BiMg4O12P2Sb (Amm2) by MACE-MPA-0 (machine-learned potential) → volume 12.7 Å³ per atom
BPd4Pt2Y2 (I4/mmm), neutral B vacancy (V_{B}), 36-atom supercell by r²SCAN → mean outward shift of the defect site's first shell of neighbours -0.069 Å, largest shift of a host atom 0.098 Å
Ru3Sc2Sn (P-3m1), Ag on the Ru site (Ag_{Ru}) (next to 6 Sc and 2 Sn), 1 out of 18 by GGA-PBEsol (remark: doubtful) → substitution energy 0.19 eV
AuCdRbS2 (Pcca), (001) slab, 3.5-Å-thick slab by GGA-PBEsol → surface energy 0.29 J/m²
BaO (barium oxide) (P6_3/mmc), (10-10) slab, 7.8-Å-thick slab by r²SCAN → calculated smallest direct gap 2.170 eV; vs measured: bulk BaO (NaCl type, Fm-3m): smallest direct gap 3.98 eV (single crystal, 2 K, direct gap at X point)
Bi2In2Sn (C2/m) by HSE (remark: doubtful) → density of states within about 0.4 eV of the Fermi level 0.398 states/eV per atom
Cu3IrRh3 (P6_3/m) by HSE → calculated band gap 0.00 eV
InGa4P2Sb3 (R3m) by r²SCAN → density of states within about 0.4 eV of the Fermi level 0.037 states/eV per atom
AgAs5Ba8 (I-4), Ge on the As site (Ge_{As}) (site 1 of 2), 10% Ge-doped by HSE (remark: doubtful) → calculated widest gap near the Fermi level 0.706 eV, calculated gap between filled and empty levels 0.706 eV
I4STl6 (P4/mnc), neutral Tl vacancy (V_{Tl}) (site 2 of 2), pure-element reservoirs, 44-atom supercell by r²SCAN+rVV10 (remark: doubtful: a missing or small moment may come from starting with too little spin, or none) → formation energy 1.97 eV
InPdPt (C2/m) by PET-OMat-S (machine-learned potential) → bulk modulus 148 GPa
Fe2Gd (Fd-3m), Al on the Fe site (Al_{Fe}), 1 out of 16 by GGA-PBEsol → lattice constant a 7.164 Å, mean distance from the doped site to its 6 nearest neighbours 2.577 Å, change in volume per atom 1.887 %
MgO2Zn (Cm) by r²SCAN → lattice constant a 11.75 Å, lattice constant b 3.264 Å, lattice constant c 7.620 Å
TiNb3Co7Cu (R3m), Li substituting for Cu, 1 in 4 by LDA → density of states within about 0.4 eV of the Fermi level 1.389 states/eV per atom
Al5As2Ga2Sb5 (R3m), neutral Ga-on-Sb antisite defect (Ga_{Sb}) (site 5 of 5), pure-element reservoirs, 42-atom supercell by r²SCAN+D4 (remark: doubtful: it includes the strain energy of another functional's geometry) → formation energy 1.71 eV
Au2MnSn6 (Immm), (001) slab, 7.1-Å-thick slab by HSE (remark: doubtful: it includes the strain energy of another functional's geometry) → surface energy 0.50 J/m²
KLiO6Ta2 (R3) by GGA-PBEsol → density 6.795 g/cm³, mean distance to the nearest neighbour 2.018 Å, lattice constant a 5.542 Å, lattice constant c 13.89 Å, mean distance from Li to its 6 nearest neighbours 2.366 Å, mean distance from K to its 6 nearest neighbours 2.696 Å
GeO8TiZr2 (Imm2) by HSE → calculated widest gap near the Fermi level 3.761 eV, calculated gap between filled and empty levels 3.761 eV
MgPt2Sc3 (Pmc2_1), neutral Pt vacancy (V_{Pt}) (next to 4 Mg and 5 Sc), pure-element reservoirs, 24-atom supercell by GGA-PBEsol → formation energy 3.09 eV
Cs2PdTe2 (Immm), (100) surface, 8.1 Å film by rMS-RPBEl (remark: doubtful: it includes the strain energy of another functional's geometry) → surface energy 0.34 J/m²
C5Ti8 (R-3m), Cl on the C site (Cl_{C}) (site 2 of 3), 20% Cl-doped by WC → density of states within about 0.4 eV of the Fermi level 0.532 states/eV per atom
ScHfCo2 (P4/mmm), (110) surface, 6.6 Å film by LDA → largest spin moment on one atom 0.003 μB
CrCs4Te4 (I-42m), (110) slab, 21.2-Å-thick slab by HSE → magnetic moment 0.22 μB per atom
Al2CoCu (Fm-3m), neutral Co vacancy (V_{Co}), 32-atom supercell by BEEF-vdW → density of states within about 0.4 eV of the Fermi level 0.488 states/eV per atom